First-principles data

[r2SCAN meta-GGA] Σ3 (111)[1-10] symmetric tilt CSL boundary in CsCl-type NiAl with Ni substituted by Al, antisite coverage of 1 atom per 0.57 nm² (remark: not checked against measurements): segregation energy from a substitutional site in bulk NiAl (negative if bound) (most stable site) = -0.70 eV